Simulation summary

Task: estimate the r²SCAN+rVV10 result for CoNiSe2 (space group P-4m2).
Answer: ħω_p 1.68 eV, rms band velocity at the Fermi level 1.92 ×10⁵ m/s, ρ_0 × λ 39.5 ×10⁻¹⁶ Ω m², ħω_p,min 0.84 eV, maximum Drude plasma frequency 1.97 eV and ρλ along the most favorable axis 30.2 ×10⁻¹⁶ Ω m²

Task: estimate the DFT-r2SCAN result for Cs3Pb4Pd (space group Pmmn).
Answer: ħω_p 2.02 eV, rms band velocity at the Fermi level 4.74 ×10⁵ m/s, ρ_0 × λ 65.4 ×10⁻¹⁶ Ω m², ħω_p,min 0.16 eV, maximum Drude plasma frequency 3.44 eV and ρλ along the most favorable axis 23.3 ×10⁻¹⁶ Ω m²

Q: What does DFT-r2SCAN give for Ca3Ce2UN6 (space group C2/m)?
A: The ħω_p is 0.48 eV, the rms band velocity at the Fermi level is 0.47 ×10⁵ m/s, the ρ_0 × λ is 107 ×10⁻¹⁶ Ω m², the ħω_p,min is 0.42 eV, the maximum Drude plasma frequency is 0.52 eV and the ρλ along the most favorable axis is 95.2 ×10⁻¹⁶ Ω m².

Task: estimate the DFT-r2SCAN result for Au3MnZn4 (space group I4/mmm).
Answer: ħω_p 7.18 eV, rms band velocity at the Fermi level 11.8 ×10⁵ m/s, ρ_0 × λ 11.8 ×10⁻¹⁶ Ω m², ħω_p,min 6.44 eV, maximum Drude plasma frequency 7.52 eV and ρλ along the most favorable axis 10.6 ×10⁻¹⁶ Ω m²

Task: estimate the DFT-r2SCAN result for Ba2Mg5Ag3 (space group Ibam).
Answer: ħω_p 3.41 eV, rms band velocity at the Fermi level 4.26 ×10⁵ m/s, ρ_0 × λ 20.7 ×10⁻¹⁶ Ω m², ħω_p,min 2.99 eV, maximum Drude plasma frequency 3.61 eV and ρλ along the most favorable axis 18.2 ×10⁻¹⁶ Ω m²

Q: What does DFT-r2SCAN give for Ca3MgSr2 (space group Cmmm)?
A: The ħω_p is 2.65 eV, the rms band velocity at the Fermi level is 3.32 ×10⁵ m/s, the ρ_0 × λ is 25.1 ×10⁻¹⁶ Ω m², the ħω_p,min is 2.60 eV, the maximum Drude plasma frequency is 2.72 eV and the ρλ along the most favorable axis is 24.2 ×10⁻¹⁶ Ω m².

Task: estimate the DFT-r2SCAN result for RhWZn (space group P4/nmm).
Answer: ħω_p 5.21 eV, rms band velocity at the Fermi level 7.11 ×10⁵ m/s, ρ_0 × λ 13.1 ×10⁻¹⁶ Ω m², ħω_p,min 4.27 eV, maximum Drude plasma frequency 5.63 eV and ρλ along the most favorable axis 11.0 ×10⁻¹⁶ Ω m²

Q: What does DFT-r2SCAN give for AuGaSr3 (space group C2/m)?
A: The ħω_p is 2.27 eV, the rms band velocity at the Fermi level is 3.17 ×10⁵ m/s, the ρ_0 × λ is 33.6 ×10⁻¹⁶ Ω m², the ħω_p,min is 2.19 eV, the maximum Drude plasma frequency is 2.36 eV and the ρλ along the most favorable axis is 30.6 ×10⁻¹⁶ Ω m².

Q: What does DFT-r2SCAN give for CoFe2Sn3 (space group Cmmm)?
A: The ħω_p is 5.18 eV, the rms band velocity at the Fermi level is 5.82 ×10⁵ m/s, the ρ_0 × λ is 12.3 ×10⁻¹⁶ Ω m², the ħω_p,min is 4.74 eV, the maximum Drude plasma frequency is 5.65 eV and the ρλ along the most favorable axis is 10.7 ×10⁻¹⁶ Ω m².

Task: estimate the DFT-r2SCAN result for Cr3MoN (space group Pm-3m).
Answer: ħω_p 2.46 eV, rms band velocity at the Fermi level 2.49 ×10⁵ m/s and ρ_0 × λ 21.9 ×10⁻¹⁶ Ω m²

Q: What does DFT-r2SCAN give for Ag5AuLa6 (space group Cmmm)?
A: The ħω_p is 4.40 eV, the rms band velocity at the Fermi level is 5.29 ×10⁵ m/s, the ρ_0 × λ is 14.2 ×10⁻¹⁶ Ω m², the ħω_p,min is 4.18 eV, the maximum Drude plasma frequency is 4.58 eV and the ρλ along the most favorable axis is 13.0 ×10⁻¹⁶ Ω m².

Q: What does DFT-r2SCAN give for Au5In2Pd (space group Pbam)?
A: The ħω_p is 6.75 eV, the rms band velocity at the Fermi level is 9.44 ×10⁵ m/s, the ρ_0 × λ is 10.6 ×10⁻¹⁶ Ω m², the ħω_p,min is 6.73 eV, the maximum Drude plasma frequency is 6.79 eV and the ρλ along the most favorable axis is 10.5 ×10⁻¹⁶ Ω m².

Q: What does DFT-r2SCAN give for SrOsO3 (space group Pnma)?
A: The ħω_p is 3.11 eV, the rms band velocity at the Fermi level is 4.67 ×10⁵ m/s, the ρ_0 × λ is 24.7 ×10⁻¹⁶ Ω m², the ħω_p,min is 3.05 eV, the maximum Drude plasma frequency is 3.20 eV and the ρλ along the most favorable axis is 23.8 ×10⁻¹⁶ Ω m².

Q: What does DFT-r2SCAN give for V6Cr2Al (space group C2/m)?
A: The ħω_p is 1.78 eV, the rms band velocity at the Fermi level is 1.37 ×10⁵ m/s, the ρ_0 × λ is 23.9 ×10⁻¹⁶ Ω m², the ħω_p,min is 1.57 eV, the maximum Drude plasma frequency is 1.91 eV and the ρλ along the most favorable axis is 21.7 ×10⁻¹⁶ Ω m².

Q: What does DFT-r2SCAN give for Ba4SrMg (space group P4/mmm)?
A: The ħω_p is 2.06 eV, the rms band velocity at the Fermi level is 3.05 ×10⁵ m/s, the ρ_0 × λ is 40.2 ×10⁻¹⁶ Ω m², the ħω_p,min is 1.47 eV, the maximum Drude plasma frequency is 2.29 eV and the ρλ along the most favorable axis is 32.6 ×10⁻¹⁶ Ω m².

Q: What does DFT-r2SCAN give for La8PtSn2 (space group C2/m)?
A: The ħω_p is 2.14 eV, the rms band velocity at the Fermi level is 2.52 ×10⁵ m/s, the ρ_0 × λ is 28.7 ×10⁻¹⁶ Ω m², the ħω_p,min is 1.77 eV, the maximum Drude plasma frequency is 2.40 eV and the ρλ along the most favorable axis is 23.3 ×10⁻¹⁶ Ω m².

Task: estimate the DFT-r2SCAN result for IrLa3Ni2Zn3 (space group P-62m).
Answer: ħω_p 3.35 eV, rms band velocity at the Fermi level 3.83 ×10⁵ m/s, ρ_0 × λ 18.0 ×10⁻¹⁶ Ω m², ħω_p,min 3.13 eV, maximum Drude plasma frequency 3.74 eV and ρλ along the most favorable axis 14.2 ×10⁻¹⁶ Ω m²

Task: estimate the DFT-r2SCAN result for SrCdSi (space group P63/mmc).
Answer: ħω_p 0.79 eV, rms band velocity at the Fermi level 3.00 ×10⁵ m/s, ρ_0 × λ 300 ×10⁻¹⁶ Ω m², ħω_p,min 0.51 eV, maximum Drude plasma frequency 0.90 eV and ρλ along the most favorable axis 262 ×10⁻¹⁶ Ω m²

Task: estimate the DFT-r2SCAN result for Sc2Zr3 (space group R-3m).
Answer: ħω_p 3.41 eV, rms band velocity at the Fermi level 2.79 ×10⁵ m/s, ρ_0 × λ 12.3 ×10⁻¹⁶ Ω m², ħω_p,min 2.71 eV, maximum Drude plasma frequency 3.72 eV and ρλ along the most favorable axis 10.5 ×10⁻¹⁶ Ω m²

Task: estimate the DFT-r2SCAN result for Fe10V2Y (space group Immm).
Answer: ħω_p 3.01 eV, rms band velocity at the Fermi level 3.06 ×10⁵ m/s, ρ_0 × λ 19.8 ×10⁻¹⁶ Ω m², ħω_p,min 2.64 eV, maximum Drude plasma frequency 3.35 eV and ρλ along the most favorable axis 16.5 ×10⁻¹⁶ Ω m²

Task: estimate the r²SCAN+rVV10 result for GeLa8Sb3Te4 (space group R-3m).
Answer: ħω_p 3.50 eV, rms band velocity at the Fermi level 6.46 ×10⁵ m/s, ρ_0 × λ 26.4 ×10⁻¹⁶ Ω m², ħω_p,min 3.45 eV, maximum Drude plasma frequency 3.53 eV and ρλ along the most favorable axis 26.3 ×10⁻¹⁶ Ω m²

Q: What does DFT-r2SCAN give for Nb4CoRh5 (space group P-1)?
A: The ħω_p is 2.89 eV, the rms band velocity at the Fermi level is 2.61 ×10⁵ m/s, the ρ_0 × λ is 17.2 ×10⁻¹⁶ Ω m², the ħω_p,min is 2.32 eV, the maximum Drude plasma frequency is 3.64 eV and the ρλ along the most favorable axis is 11.4 ×10⁻¹⁶ Ω m².

Q: What does DFT-r2SCAN give for Sc2MgS (space group R-3m)?
A: The ħω_p is 3.17 eV, the rms band velocity at the Fermi level is 3.48 ×10⁵ m/s, the ρ_0 × λ is 18.4 ×10⁻¹⁶ Ω m², the ħω_p,min is 3.15 eV, the maximum Drude plasma frequency is 3.21 eV and the ρλ along the most favorable axis is 18.2 ×10⁻¹⁶ Ω m².

Task: estimate the DFT-r2SCAN result for Ca3Au2 (space group P4/mbm).
Answer: ħω_p 3.64 eV, rms band velocity at the Fermi level 4.56 ×10⁵ m/s, ρ_0 × λ 18.2 ×10⁻¹⁶ Ω m², ħω_p,min 3.38 eV, maximum Drude plasma frequency 4.12 eV and ρλ along the most favorable axis 14.2 ×10⁻¹⁶ Ω m²

Q: What does DFT-r2SCAN give for AgCaIn4Mg2 (space group R-3m)?
A: The ħω_p is 5.73 eV, the rms band velocity at the Fermi level is 8.68 ×10⁵ m/s, the ρ_0 × λ is 14.0 ×10⁻¹⁶ Ω m², the ħω_p,min is 5.14 eV, the maximum Drude plasma frequency is 6.01 eV and the ρλ along the most favorable axis is 13.0 ×10⁻¹⁶ Ω m².

Q: What does DFT-r2SCAN give for Ca6PdAg2 (space group Immm)?
A: The ħω_p is 2.54 eV, the rms band velocity at the Fermi level is 3.46 ×10⁵ m/s, the ρ_0 × λ is 28.3 ×10⁻¹⁶ Ω m², the ħω_p,min is 2.31 eV, the maximum Drude plasma frequency is 2.69 eV and the ρλ along the most favorable axis is 26.5 ×10⁻¹⁶ Ω m².

Task: estimate the DFT-r2SCAN result for Cu2Al5 (space group C2/c).
Answer: ħω_p 5.54 eV, rms band velocity at the Fermi level 8.71 ×10⁵ m/s, ρ_0 × λ 15.0 ×10⁻¹⁶ Ω m², ħω_p,min 4.62 eV, maximum Drude plasma frequency 6.55 eV and ρλ along the most favorable axis 11.3 ×10⁻¹⁶ Ω m²

Q: What does DFT-r2SCAN give for Pd7PtAu4 (space group P-1)?
A: The ħω_p is 3.87 eV, the rms band velocity at the Fermi level is 2.87 ×10⁵ m/s, the ρ_0 × λ is 12.1 ×10⁻¹⁶ Ω m², the ħω_p,min is 3.64 eV, the maximum Drude plasma frequency is 4.17 eV and the ρλ along the most favorable axis is 11.0 ×10⁻¹⁶ Ω m².

Task: estimate the DFT-r2SCAN result for Fe3Ni (space group P4/mmm).
Answer: ħω_p 6.51 eV, rms band velocity at the Fermi level 4.99 ×10⁵ m/s, ρ_0 × λ 8.49 ×10⁻¹⁶ Ω m², ħω_p,min 6.49 eV, maximum Drude plasma frequency 6.55 eV and ρλ along the most favorable axis 7.89 ×10⁻¹⁶ Ω m²

Task: estimate the r²SCAN+U+rVV10 result for Br4Cl2NiRb2 (space group I4/mmm).
Answer: ħω_p 1.93 eV, rms band velocity at the Fermi level 3.64 ×10⁵ m/s, ρ_0 × λ 52.0 ×10⁻¹⁶ Ω m², ħω_p,min 0.58 eV, maximum Drude plasma frequency 2.33 eV and ρλ along the most favorable axis 36.2 ×10⁻¹⁶ Ω m²

Task: estimate the DFT-r2SCAN result for Cu2Li2PuSe4 (space group C2/m).
Answer: ħω_p 0.64 eV, rms band velocity at the Fermi level 1.03 ×10⁵ m/s, ρ_0 × λ 187 ×10⁻¹⁶ Ω m², ħω_p,min 0.19 eV, maximum Drude plasma frequency 1.07 eV and ρλ along the most favorable axis 73.6 ×10⁻¹⁶ Ω m²

Task: estimate the r²SCAN+U result for AlFeO6Sr2 (space group Fm-3m).
Answer: ħω_p 0.70 eV, rms band velocity at the Fermi level 1.78 ×10⁵ m/s and ρ_0 × λ 212 ×10⁻¹⁶ Ω m²